First-principles data

At the RPBE//rev-vdW-DF2 level, the surface reaction CH2CHCCH_ads → CH2CHCC_ads + H_ads on single-crystal Ru(10-15) shows an activation barrier from the adsorbed reactant of 0.15 eV and an energy of the transition state relative to the gas-phase reactant of -2.64 eV.